First-principles data

CaGe2Pd4Sr [P-6m2] by DFT (r2SCAN) (remark: metallic, and in good metals electrons carry most of the heat) -> B/G ratio 2.39, speed of sound (longitudinal) 3.88 km/s, transverse speed of sound 2.01 km/s, mean acoustic wave velocity 2.25 km/s, T_Debye 244 K, amorphous limit of the lattice thermal conductivity 0.58 W/mK
AgO8ScSe2 [C2/m] by DFT (r2SCAN) -> B/G ratio 1.87, speed of sound (longitudinal) 3.94 km/s, transverse speed of sound 2.20 km/s, mean acoustic wave velocity 2.45 km/s, T_Debye 298 K, amorphous limit of the lattice thermal conductivity 0.77 W/mK
Ni2PdPt2 [C2/m] by DFT (r2SCAN) (remark: metallic, and in good metals electrons carry most of the heat) -> B/G ratio 2.84, speed of sound (longitudinal) 4.56 km/s, transverse speed of sound 2.23 km/s, mean acoustic wave velocity 2.51 km/s, T_Debye 313 K, amorphous limit of the lattice thermal conductivity 0.88 W/mK
AsCaCo2Ge [I4mm] by DFT (r2SCAN) (remark: metallic, and in good metals electrons carry most of the heat) -> B/G ratio 1.46, speed of sound (longitudinal) 5.26 km/s, transverse speed of sound 3.15 km/s, mean acoustic wave velocity 3.48 km/s, T_Debye 410 K, amorphous limit of the lattice thermal conductivity 1.0 W/mK